* zinc-blende mercuric selenide (No. 216): r2SCAN+rVV10 formation energy -0.23 eV/atom [experimental value: formation enthalpy = -10.4 kcal/mol (298 K)]